## LaCu2Sn2 (C2/m, No. 12)
r²SCAN results
formation energy: -0.51 eV/atom

## SrPbBr2F2 (P4mm, No. 99)
r²SCAN results
formation energy: -2.62 eV/atom

## Ba2LaCu2CoO7 (Pmmm, No. 47)
r2SCAN+U results
formation energy: -2.14 eV/atom

## Pd2Zn2In (P4/mbm, No. 127)
r²SCAN results
formation energy: -0.43 eV/atom

## NaBiCoCl6 (P-31c, No. 163)
r2SCAN+U+rVV10 results
formation energy: -1.32 eV/atom

## RaOsF6 (R-3m)
r²SCAN results
formation energy: -2.81 eV/atom

## Li2Pd(SO4)2 (P-1, No. 2)
r²SCAN results
formation energy: -1.60 eV/atom

## Y2MnCo (R3m, No. 160)
r2SCAN+rVV10 results
formation energy: 0.04 eV/atom

## Li2Ca2Ta3O10 (I4/mmm, No. 139)
r²SCAN results
formation energy: -3.04 eV/atom

## Na5Sn2 (R-3m, No. 166)
r²SCAN results
formation energy: -0.24 eV/atom

## La2Ni4InAl (P-3m1, No. 164)
r²SCAN results
formation energy: -0.41 eV/atom

## NiPt8Au2 (C2/m)
r²SCAN results
formation energy: 0.00 eV/atom